First-principles data

Q: What does rev-vdW-DF2 give for the RhSi(011) surface process NH₂* + O* → NH* + OH* (terminating layer Si, MnP-type crystal, axis order b < a < c) (remark: this method missed its lab check; the top lies below the separated reactants or products)?
A: The barrier height from the separately adsorbed reactants is 0.10 eV.